We ran DFT (PBEsol) on neutral V_Bi in a sheet of Bi2Te3 (35-atom simulation cell) and found that its height between the outermost atoms is 7.491 Å, its mean outward shift of the defect site's first shell of neighbours is -0.363 Å and its largest shift of a host atom is 0.690 Å.